Computed values

intermetallic FePd2Au in P4/mmm
functional: EAM (force field)
remark: without LO-TO splitting
top zone-centre optical mode: 228 cm^-1

MgCd4Zn3O8 in P3m1, neutral Zn vacancy (site 1 of 3), 48-atom cell, from the pure elements
functional: PET-OMat-S (machine-learned potential)
defect formation energy: 5.03 eV

B2PAs in I-42d, (110) surface, 9.8 Å film
functional: HSE
surface energy per unit area: 1.89 J m⁻²

In3Ga2Al3As8 (indium gallium aluminum arsenide) in Cm
functional: HSE
calculated largest E_g near the Fermi energy: 0.999 eV
calculated HOMO-LUMO gap: 0.999 eV

laitakarite (Bi4Se3) in R-3m, vanadium on the Bi site (3-fold site), 1-in-16 replacement
functional: r²SCAN
remark: doubtful: the moment doesn't fit the electron count, so bands are partly filled on this k-mesh
net spin magnetic moment per cell: 3.776 μB
highest spin magnetic moment among all atomic sites: 2.970 μB

AgC6F5 in Cmcm, B substituting for C (site 1 of 4), 8.33% B
functional: MGGAC
calculated largest E_g near the Fermi energy: 2.073 eV
calculated HOMO-LUMO gap: 0.573 eV

thortveitite-type In2Ge2O7 in C2/m, Rh substituting for In, 1 in 6
functional: r2SCAN+D3(BJ)-ATM
calculated largest E_g near the Fermi energy: 1.454 eV
calculated HOMO-LUMO gap: 1.454 eV
experimental value: undoped In2Ge2O7 (C2/m): band gap = 4.43 eV

intermetallic Pt2Ni2Cu2Al9 in P-3m1
functional: GGA-PBEsol
average DOS within approximately ±0.4 eV of the Fermi level: 0.214 states/eV per atom

Pt3Te8 in R-3, (0001) surface, 3.6 Å film
functional: HSE
remark: doubtful: it includes the strain energy of another functional's geometry
surface energy per unit area: 0.24 J m⁻²

intermetallic SrScPd2Al in I-4m2, Pb on the Al site, 1-in-5 replacement
functional: HSE
average DOS within approximately ±0.4 eV of the Fermi level: 0.557 states/eV per atom

Sc3Hf2ZrRu3Ir3 in Imm2
functional: PET-OMat-S (machine-learned potential)
bulk modulus B: 177 GPa

intermetallic Ir3Rh in Pm-3m, (1 1 1) surface, 8.8 Å slab
functional: r²SCAN
surface energy per unit area: 2.45 J m⁻²

Cu3SiTe4 in I-42m, neutral Te vacancy, 32-atom simulation cell
functional: PBEsol+D3(BJ)
average DOS within approximately ±0.4 eV of the Fermi level: 0.404 states/eV per atom

Pt4AuCu in P4/mmm, (110) surface, 9.8 Å film
functional: GGA-PBEsol
work function: 5.60 eV

TaNb2Mo13 in P4/mmm
functional: r²SCAN
Hill-averaged shear modulus G_H: 119.7 GPa
polycrystalline Young's modulus (Hill): 310.8 GPa
energy of mixing ΔE_mix (reference states: Nb3Mo13 and Ta3Mo13, both in space group Pm-3m): -0.176 meV/atom
ν (Hill average): 0.299
isotropic aggregate V_P: 6.308 km/s
S-wave velocity of the polycrystalline material: 3.380 km/s

Li3Ni2O6Sb in C2/m
functional: LDA+U
net magnetization: 0.33 μB/atom

intermetallic CuAl6 in Fmmm
functional: r²SCAN
lattice constant a: 3.965 Å
lattice parameter b: 3.971 Å
lattice parameter c: 26.89 Å
theoretical density: 3.538 g/cm3
average nearest-neighbour interatomic distance: 2.712 Å
mean interatomic distance between copper and its 12 nearest neighbouring atoms: 2.661 Å

intermetallic MoPt4 in I4/mmm
functional: optPBE-vdW
average DOS within approximately ±0.4 eV of the Fermi level: 1.039 states/eV per atom

intermetallic Y5NiAu4 in P4/mmm, (1 1 0) surface, 7.5 Å slab
functional: HISS
remark: doubtful: it includes the strain energy of another functional's geometry
surface energy per unit area: 1.10 J m⁻²

Zr6ZnSb2 (zirconium zinc antimonide) in P-62m
functional: OFR2
average DOS within approximately ±0.4 eV of the Fermi level: 0.731 states/eV per atom

Y3N2 (yttrium nitride) in R-3m, neutral C interstitial defect, 35-atom simulation cell
functional: r2SCAN+SOC
average DOS within approximately ±0.4 eV of the Fermi level: 0.490 states/eV per atom

Ti2Bi in I4/mmm, (100) surface, 6.1 Å film
functional: r²SCAN
surface energy per unit area: 1.38 J m⁻²

Cu2GeO3 in Cc
functional: vdW-DF2
remark: doubtful: the gap is so narrow that the bands may be inverted
reciprocal of the direction-averaged inverse hole effective mass: 4.375 m_e

SrCaF2 (strontium calcium fluoride) in R-3m, (11-20) surface, 12.3 Å slab
functional: r2SCAN+SOC
remark: doubtful: it includes the strain energy of another functional's geometry
surface energy per unit area: 0.51 J m⁻²

intermetallic Zn4Al3 in P6_3/m, neutral Al on the Zn site (next to 3 Al and 9 Zn), 28-atom simulation cell
functional: GGA-PBEsol
average DOS within approximately ±0.4 eV of the Fermi level: 0.358 states/eV per atom

Sn4S6SeTe in P3m1, neutral S vacancy (site 5 of 6), 36-atom cell
functional: r2SCAN+D3(BJ)
mean outward NN displacement Δr around the defect: 0.091 Å
maximum displacement of a host atom from its unrelaxed position: 0.624 Å

Br5ClLiNaPb2 in P1
functional: r²SCAN
electron effective mass m*: 1.15 m_e

PtAg3, (010) film, about 8 Å thick ({110} on the underlying cubic axes), with Cd for the outermost Ag
functional: GGA-PBEsol
calculated band gap E_g: 0.00 eV

Al4IIn4S7 in Cm, pair in the far arrangement
functional: HSE
average DOS within approximately ±0.4 eV of the Fermi level: 0.047 states/eV per atom

HfS3 (hafnium sulfide) in P2_1/m, Rh on the Hf site, 1-in-8 replacement
functional: LDA
remark: doubtful: it includes the strain energy of another functional's geometry
ΔE_sub: 5.29 eV

Mo3S5Te, nanosheet
functional: HSEsol
remark: doubtful
electron affinity χ: 3.34 eV

SrSnS2 (strontium tin sulfide) in P2_1/m, (0 1 0) surface, 4.1 Å slab
functional: r²SCAN
electron affinity χ: 2.40 eV